DFT results

| crystal | symmetry | case | theory | band gap (+) or band overlap (−) of the band structure used, in HSE06 with SOC [eV] |
|---|---|---|---|---|
| Au2SbAsTe2 | P2_1/c, #14 | temperature: 600, bands: hse06, doping: 19 | r2SCAN's bands fitted to HSE06's (with spin-orbit coupling) | 0.53 |
| GeTe2 | I-42d, #122 | - | r2SCAN's bands fitted to HSE06's (with spin-orbit coupling) | 0.61 |
| TlBiS4 | Pcca | temperature: 900, bands: hse06, doping: 19 | r2SCAN's bands fitted to HSE06's (with spin-orbit coupling) | 0.51 |
| Ba2SrPbTe4 | Pmma, #51 | temperature: 600, bands: hse06, doping: 21 | r2SCAN's bands fitted to HSE06's (with spin-orbit coupling) | 1.71 |
| AgCu3O2 | R-3m | temperature: 600, bands: hse06, doping: 21 | r2SCAN's bands fitted to HSE06's (with spin-orbit coupling) | 1.82 |
| LaScPd2BiSb | P-4m2 | temperature: 300, bands: hse06, doping: 20 | r2SCAN's bands fitted to HSE06's (with spin-orbit coupling) | 0.16 |
| SrO2 | Pna21 | - | r2SCAN's bands fitted to HSE06's (with spin-orbit coupling) | 5.42 |
| PdO2 | Pnnm, #58 | temperature: 600, bands: hse06, doping: 21 | r2SCAN's bands fitted to HSE06's (with spin-orbit coupling) | 1.41 |